Computed values

DFT-PBEsol run on hexagonal Ti3Co (space group No. 194) finished: formation energy = -0.05 eV per atom
DFT-PBEsol run on ZnCd4S4Te (space group I-4) finished: formation energy = -0.60 eV per atom
BEEF-vdW run on monoclinic SrAg2SiSTe3 (space group No. 8) finished: formation energy = -0.58 eV per atom
GAM run on rhombohedral ordered MnS0.25Te0.75 (space group No. 160) (remark: not the ground state; doubtful: it includes the strain energy of another functional's geometry) finished: formation energy = -0.38 eV per atom